orthorhombic YTaN2 (Pnma, #62), neutral missing tantalum atom, Ta-rich / DFT-r2SCAN / energy of formation 3.11 eV
trigonal LaYAg2Sn2 (10-12) (P3m1, #156), outermost layer half a plane of Ag, subsurface Sn / DFT-r2SCAN / work function φ 4.01 eV
monoclinic Mg2TaN3 (C2/m, #12) / DFT-r2SCAN / V/N 10.4 Å^3/atom
monoclinic HfO2 (P21/c, #14), tungsten substitutional on hafnium adjacent to a sulfur substitutional on oxygen / DFT-HSE06 (remark: S_O–W_Hf(+8) may not be converged; the host may rearrange around S_O–W_Hf(+8); a level of S_O–W_Hf may be missing) / total magnetic moment in charge state +8 0 μ_B
In3GaO6 (Ia-3), Ga vacancy / DFT-HSE06 (remark: further charges may be stable) / (2+/+) thermodynamic transition level above the valence band edge 0.60 eV / (2+/+) thermodynamic transition level below the conduction band edge 2.15 eV / (+/0) thermodynamic transition level above the valence band edge 1.37 eV / (+/0) thermodynamic transition level below the conduction band edge 1.38 eV / (0/3-) thermodynamic transition level above the valence band edge 1.64 eV / (0/3-) thermodynamic transition level below the conduction band edge 1.11 eV
monoclinic Mg3Nb2O8 (20-1) (C2/m, #12), outermost layer Mg2O2, subsurface O, from the bulk band edges / DFT-r2SCAN / electron affinity 1.53 eV
HgBeTe2 (I-42d), interstitial H / DD-RSH-CAM / (+/-) thermodynamic transition level above the valence band edge 1.05 eV / (+/-) thermodynamic transition level below the conduction band edge 1.08 eV
NaZnPO4 (P21/c), Pm on Na's site, in the growth that favours it most / r²SCAN with HSE06 band edges (remark: further charges may be stable) / defect formation energy at the valence band maximum (q = +2) -4.32 eV / defect formation energy at the valence band maximum (q = +1) 0.18 eV / defect formation energy at the valence band maximum (q = 0) 4.59 eV